Calculated properties

Calculations on aluminum at the gallium position (Al_Ga) in Ag2GaGeTe4 (No. 82) (1 in 4) with r2SCAN yield a unit-cell edge length a of 6.407 Å, a c of 12.41 Å, a mean dopant–neighbour distance over the 4 closest atoms of 2.637 Å and an atomic volume change ΔΩ/Ω_0 of -0.072 %.
Calculations on sulfur at the selenium position (S_Se) in a sheet of MgPSe3 (1 in 24) with HISS yield an electron affinity χ of 3.33 eV.
Calculations on Li2TlAsSe2S2 (No. 42) with MS-PBEl (remark: doubtful: it relaxed to a cell whose proportions differ from the given one's by over 8%) yield a hole effective mass (harmonic mean over directions) of 0.518 m_e and an energy relative to the composition-weighted average of Li2TlAsS4 and Li2TlAsSe4 in their I-42m forms of 4.036 meV atom⁻¹.
With PET-MAD-S 1.6 (machine-learned potential), we obtain for Ir4CuAl5 (P4/mmm) a bulk modulus B_0 of 179 GPa.
Calculations on Ba4Zn2BiSb3 (Cm) with HSE06 yield an average volume per atom of 37.1 Å³ per atom.
With SG4, we obtain for Nb6VPd(1 0 0) (No. 139) (6.9 Å film) a DOS within ~0.2 eV of E_F of 1.262 states/eV per atom.
With r²SCAN+D3(BJ), we obtain for a neutral sulfur antisite on the selenium site (S_Se) (site 7 of 7) in In8Se7S (No. 156) (48-atom cell) a mean outward NN displacement Δr around the defect of -0.051 Å and a maximum atomic displacement in the host lattice of 0.052 Å.
With HSE06, we obtain for the (110) surface of MgSc2Zn (P4/mmm) (7.0 Å film) a DOS within ~0.2 eV of E_F of 0.724 states/eV per atom.
With LDA, we obtain for a (10-10)-oriented film of MgPd3Cu2 (about 7 Å thick ({211} on the underlying cubic axes), with Au for the outermost Cu) a work function of 5.30 eV.
Calculations on W substituting for Si (site 2 of 3) in open-framework Si (Si24) (Cmcm) (1 in 36) with LDA (remark: doubtful: it includes the strain energy of another functional's geometry) yield a substitution energy of 4.12 eV.
Calculations on La4Ag2O(1 0 0) (No. 139) (12.4 Å film) with WC yield a DOS within ~0.2 eV of E_F of 1.158 states/eV per atom.
With r2SCAN, we obtain for a (100)-oriented film of MnAl (about 8 Å thick (on the ordered crystal's own axes), with In for the outermost Al) a net spin moment of 1.69 μB/atom.
With HSE06, we obtain for Cu2SiTe3(1 0 0) (No. 44) (4.2 Å film) an electron affinity χ of 3.71 eV.
Calculations on HfGa2Al3 (P-4m2) with PET-OMAD-S (machine-learned potential) yield an average volume per atom of 17.5 Å³ per atom.
With HSE06, we obtain for selenium at the arsenic position (Se_As) (site 7 of 8) in Ga7AlAs8 (No. 156) (4.17% Se) a calculated largest energy gap near the Fermi level of 1.041 eV and a calculated occupied-unoccupied gap of 0.000 eV.
With HSE06, we obtain for Sc3PtZn3Si2 (No. 189) a calculated electronic band gap of 0.00 eV.
Measurements on undoped CuGaSnSe4 (tetragonal) find a band gap of 1.42 eV. Calculations on mercury at the gallium position (Hg_Ga) in CuGaSnSe4 (No. 82) (1 in 5) with HSE06 yield a calculated largest energy gap near the Fermi level of 1.439 eV and a calculated occupied-unoccupied gap of 0.000 eV.
Calculations on antimony at the tantalum position (Sb_Ta) (12-fold site) in Ta3B2 (No. 127) (1 in 18) with r²SCAN+rVV10 yield a DOS within ~0.4 eV of E_F of 0.270 states/eV per atom.
With PBEsol, we obtain for a neutral vacant cadmium site (Va_Cd) (site 1 of 2) in Cd3Zn2Te5 (No. 119) (30-atom cell, from the pure elements) a defect formation enthalpy ΔH_f of 2.48 eV.
Calculations on La3Pt3Bi4 (No. 220) with PBEsol yield a unit-cell edge length a of 10.11 Å.
Calculations on chromium at the molybdenum position (Cr_Mo) (site 4 of 5) in TiNbMo5 (No. 42) (20% Cr) with r²SCAN+rVV10 yield a DOS within ~0.4 eV of E_F of 0.810 states/eV per atom.
With MACE-MPA-0+D3(BJ) (machine-learned potential), we obtain for AlIn2Ga5As7Sb (Pm) a bulk modulus B_0 of 63 GPa.
Calculations on Au substituting for Hf in 1T-HfS2 (P-3m1) (1 in 9) with rVV10 yield a M_tot per cell of 1 μB and a maximum local spin moment of 0.216 μB.
Calculations on La2Sc3(11-20) (No. 166) (5.1 Å film) with r²SCAN+SOC yield a work function of 2.90 eV.
With LDA, we obtain for In4Ga2PAs5 (No. 5) a calculated occupied-unoccupied gap of 0.040 eV.
With r2SCAN, we obtain for As substituting for Se in VCo3Se4 (P-43m) (25% As) a unit-cell edge length a of 5.284 Å, a mean dopant–neighbour distance over the 4 closest atoms of 2.328 Å and an atomic volume change ΔΩ/Ω_0 of -0.854 %.
With r²SCAN+D3(BJ), we obtain for tin at the aluminum position (Sn_Al) in tialite (Al2TiO5) (1 in 12) (remark: doubtful) a M_tot per cell of 0.102 μB and a maximum local spin moment of 0.261 μB.
Calculations on a neutral vacant gallium site (Va_Ga) in ScInGa2N4 (No. 12) (32-atom cell, from the pure elements) with PBEsol (remark: doubtful) yield a defect formation enthalpy ΔH_f of 5.30 eV.
With PET-OMat-S (machine-learned potential), we obtain for V5Al2(1 0 0) (No. 12) (4.6 Å film) a surface energy of 2.26 J/m^2.
With r2SCAN, we obtain for a (001) film of Rh2Ni3 (about 13 Å thick ({110} on the underlying cubic axes)) a DOS within ~0.2 eV of E_F of 1.005 states/eV per atom, a spin polarisation in the vicinity of the Fermi level of -61.16 % and a maximum local spin moment of 1.085 μB.
With r²SCAN+SOC, we obtain for the (10-10) surface of Ca3Mg4Y2 (P-3m1) (9.5 Å film) a work function of 2.94 eV.
Calculations on SrAg2Zn2(1 0 0) (No. 129) (8.9 Å film) with HSE06 yield a calculated electronic band gap of 0.00 eV.